A C atom (bonded to 1 H at 1.08 Å and 3 Si at 1.86 to 1.88 Å; bonded to the added H; 3.9 Å into the 4H-SiC from the interface at the Si face (0001) of 4H-SiC) (the higher in binding energy of 2 such) at a Si vacancy with added 4 H (charge 0; 3.2 Å into the 4H-SiC from the interface at the Si face (0001) of 4H-SiC) in a stack of SiO2 on the basal planes of 4H-SiC was studied in r²SCAN ΔSCF on HSE06 geometries (remark: atoms' shifts narrowly missed their lab check; one small model of the interface), where its C 1s binding energy shift with respect to the same atom without the defect equals 0.08 eV.
1-dimethylamino-2-methyl-2-propanol adsorbed on α-cristobalite SiO2(101) with 4.9 single silanols per nm² (coverage 0.61 per nm², intact) was studied in RPBE-D3//r²SCAN+rVV10 (remark: the same calculation in r2SCAN+rVV10 missed its lab check), where its Ead (negative values indicate attraction to the surface) equals -1.16 eV.
The reaction HfCp(NMe2)3 → C11H22HfN3* + H* (by C-H scission; HfCp(NMe2)3 = (cyclopentadienyl)tris(dimethylamido)hafnium) at a full inhibitor layer of 1-octanethiol (bound by OctSH → C8H17S* + ½ H2; 6.1 per nm²) on bare Cu(111) slab (1.48 nm² cell, gas at 10 Pa) was studied in transition-state theory on optB88-vdW//r²SCAN+rVV10 (remark: not checked against measurements; a structure isn't fully relaxed; a surface atom is drawn up, over an unknown barrier; from a constrained structure, not a true saddle; its electronic state is in doubt; the final products' energy is unknown; with estimated vibrations), where its log10 of the net turnover frequency in s⁻¹ at 150 °C, neglecting competing reactions equals -46.2, its log10 of the net turnover frequency in s⁻¹ at 250 °C, neglecting competing reactions equals -37.9 and its log10 of the net turnover frequency in s⁻¹ at 350 °C, neglecting competing reactions equals -32.2.
the product complex of the gas-phase ligand exchange TiI4 + Al(N(CH3)2)3 → Ti(N(CH3)2)I3 + Al(N(CH3)2)2I (singlet) was studied in ωB97M-V//ωB97X-D3(BJ) (remark: not checked against measurements), where its relative enthalpy ΔH at 298 K (isolated reactants taken as zero) equals -171.2 kJ/mol.
the gas-phase dissociative ionization e⁻ + GaMe2(NEt2) → GaMe(NEt2)⁺ + CH3 + 2 e⁻ was studied in r²SCAN-D4//ωB97X-D3(BJ) (remark: not checked against measurements), where its thermodynamic threshold energy at 0 K equals 8.72 eV.
Within r²SCAN, vacancy-mediated migration of Fe in TiN (space group Fm-3m, No. 225) (on Ti's site, paired with a vacancy of Ti) (remark: not checked against measurements) is found to have an Eb(solute–vacancy), with Eb > 0 for attraction of -0.02 eV.
Within ωB97M-V/SMD//B3LYP-D4, the reaction of H3PO4 with Ge(OH)2F–OSiH3 (model compound for oxidized SiGe) that cleaves the Ge–O linkage in aqueous solution (3 further explicit waters, etchant at 1 mol/L, associative path) (remark: this method missed its lab check) is found to have a gas-phase electronic contribution to the activation free energy at 25 °C of -114.2 kJ/mol, a continuum solvation term of the activation Gibbs energy ΔG‡ at 25 °C of 88.3 kJ/mol, a ΔZPE term of the free-energy barrier ΔG‡ at 25 °C of 12.1 kJ/mol, a thermal enthalpy correction to ΔG‡ (excluding ZPE) at 25 °C of -6.2 kJ/mol and a −TΔ‡S (25 °C) of 69.5 kJ/mol.
the reaction Mo(N(CH3)2)3* → Mo(N(CH3)2)2* + N(CH3)2* on Mo(111) was studied in harmonic transition-state theory on r²SCAN+rVV10//rev-vdW-DF2 (remark: the same calculation in rev-vdW-DF2 missed its lab check on barriers), where its lg(k_fwd/s⁻¹) at 200 °C equals 12.0, its lg(k_fwd/s⁻¹) at 300 °C equals 12.1, its lg(k_fwd/s⁻¹) at 400 °C equals 12.3 and its log10 of the reverse rate coefficient in s⁻¹ per surface site at 300 °C, for unit coverages of the reacting species equals 5.3.
The Ni_B defect in cubic BAs (charge -1, 2 unpaired electrons) was studied in GGA-PBEsol (remark: from a small supercell, whose images affect the defect strongly), where its distance between Ni and its 4 nearest As neighbours equals 2.19 Å.
Within RPBE//rev-vdW-DF2, the dissociation of adsorbed SiCl3CH3 into adsorbed SiCl2CH3 and Cl on Ru(0001) (remark: not checked against measurements) is found to have a reaction energy for separately adsorbed reactants and products of -1.75 eV.
The etch step Cl2(g) → Cl (held as an anion, near the surface but with no covalent bond to it) + Cl (on a further Si and a further Si), with the surface's Si-Si parted (the first reaction of Cl2 near the Si-Si back bond of (*Si)2SiCl2; once the site has reacted with 1 HCl) on Si(100)-(2×1), with one H on each dimer atom (1.18 nm² cell) was studied in RPBE//r²SCAN+rVV10 (remark: r2SCAN+rVV10 missed its lab check on barriers; a lower path may exist; another bond may react more easily), where its Ea from the adsorbed state equals 0.63 eV, its TS energy relative to separated reactants equals 0.78 eV, its barrier height for the reverse reaction equals 1.03 eV and its overall barrier (largest rise from any state to a later one) equals 0.78 eV.
Within ωB97M-V//ωB97X-D3(BJ), the gas-phase dissociative electron attachment e⁻ + SiHBr3 → SiHBr2 + Br⁻ (remark: not checked against measurements) is found to have a thermodynamic threshold energy at 0 K of 0.63 eV.
C15 TaV2 (space group Fd-3m, No. 227) (r2SCAN structure) was studied in r²SCAN + SOC + Boltzmann transport with a constant relaxation time (remark: the same calculation in r2SCAN missed its lab check on Hall coefficients for a constant mean free path), where its weak-field ordinary Hall coefficient at 295 K equals 3.40 ×10⁻¹⁰ m³/C.
Within LC-ωPBE-D3(BJ)/SMD//B3LYP-D4 with no outer waters, [Al(H2O)6]³⁺(aq) + C5H7NO4²⁻(aq) ⇌ [Al(C5H8NO4)(OH)(H2O)4]⁺(aq) + H2O (ligand, in any protonation state: L-glutamate) (remark: the same calculation in ωB97M-V/SMD missed its lab check; the method's mean absolute error on like measurements is 8.8 log units) is found to have a log10 of the complex formation constant at 25 °C of 27.6.
Within HSE06 on r²SCAN geometries, an In atom (neighbours O at 2.07, 2.14, 2.19, 2.21, 2.22 and 2.42 Å; nearest metal Zn at 2.93 Å; 5.64 Å from the defect) at an O vacancy (charge +1; the missing O was bonded to 2 In and 2 Zn; nearest metals In at 2.0 Å, Zn at 2.1 Å, In at 2.2 Å, Zn at 2.6 Å and Ga at 3.6 Å) in amorphous In-Ga-Zn-O (In:Ga:Zn = 5:1:6) (remark: not checked against measurements; a learned potential made the glass; this method's Ga and In couplings were 30 to 70% too small in two measured radicals; the isotropic part lacks core polarization; this form is never the stable one in HSE06) is found to have a ¹¹⁵In isotropic hyperfine coupling constant of 36.4 MHz, a principal hyperfine parameter Aii of ¹¹⁵In (smallest in magnitude) of 33.5 MHz, a principal value of A(¹¹⁵In) with the second-largest magnitude of 33.8 MHz and a ¹¹⁵In HFCC (largest-magnitude principal component) of 41.8 MHz.
a single gas-phase pair of neutral P and Kr atoms (lowest electronic state found, relative to the separate atoms) was studied in scalar-relativistic Hartree-Fock (remark: not checked against measurements), where its interaction potential at an internuclear distance of 3 Å equals 0.457 eV, its interaction potential at an internuclear distance of 3.25 Å equals 0.229 eV and its interaction potential at an internuclear distance of 3.5 Å equals 0.113 eV.